Computed values

Task: estimate the DFT-r2SCAN result for melt-quenched amorphous Fe0.57Nb0.18B0.25 (remark: a learned potential made the glass).
Answer: mass density (ρ) 7.51 g/cm^3

Task: estimate the r2SCAN+rVV10 result for glassy Sb0.41Te0.59 (remark: a learned potential made the glass).
Answer: mass density (ρ) 5.85 g/cm^3

Q: What does r2SCAN+rVV10 give for glassy lanthanum aluminum hafnium yttrium oxynitride (Al/(La+Al+Hf+Y) = 0.19, Hf/(La+Al+Hf+Y) = 0.09, Y/(La+Al+Hf+Y) = 0.09, N/(N+O) = 0.32) (remark: a learned potential made the glass)?
A: The mass density (ρ) is 6.04 g/cm^3.

Q: What does r2SCAN+rVV10 give for glassy Sb0.17Te0.83 (remark: a learned potential made the glass)?
A: The mass density (ρ) is 5.82 g/cm^3.

Q: What does r2SCAN+rVV10 give for amorphous Hf78Ba11Si11 oxide (remark: a learned potential made the glass)?
A: The mass density (ρ) is 7.996 g/cm^3, the elastic modulus (E) is 116.251 GPa, the ⟨CN_cation⟩ is 6.293, the average bond length is 2.189 angstrom and the ΔE_f is -3.609 eV per atom.

Q: What does r2SCAN+rVV10 give for glassy hafnium yttrium oxynitride (Y/(Hf+Y) = 0.47, N/(N+O) = 0.22) (remark: a learned potential made the glass)?
A: The mass density (ρ) is 7.55 g/cm^3.

Q: What does r2SCAN+rVV10 give for glassy Ga0.13Si0.07Sb0.5S0.3 (remark: a learned potential made the glass; the alloy has partly unmixed)?
A: The mass density (ρ) is 4.78 g/cm^3.

Task: estimate the a learned potential result for glassy silicon lanthanum tantalum oxynitride (La/(Si+La+Ta) = 0.16, Ta/(Si+La+Ta) = 0.1, N/(N+O) = 0.35).
Answer: mass density (ρ) 3.924 g/cm^3, number density n 72.901 atoms/nm³ and ⟨CN_cation⟩ 4.576

Q: What does r2SCAN+rVV10 give for glassy Sn0.52Ga0.27In0.11Zn0.1O1.71 (remark: a learned potential made the glass)?
A: The mass density (ρ) is 6.25 g/cm^3.

Q: What does r2SCAN+rVV10 give for glassy Al0.78La0.22O1.5 (remark: a learned potential made the glass)?
A: The mass density (ρ) is 4.04 g/cm^3.

Task: estimate the r2SCAN+rVV10 result for glassy B0.54Al0.26Ca0.2O1.4 (remark: a learned potential made the glass).
Answer: mass density (ρ) 2.488 g/cm^3, elastic modulus (E) 64.760 GPa, ⟨CN_cation⟩ 4.145, average bond length 1.823 angstrom and ΔE_f -2.906 eV per atom

Q: What does r2SCAN+rVV10 give for amorphous As50Sb17Te33 (remark: a learned potential made the glass)?
A: The mass density (ρ) is 5.51 g/cm^3.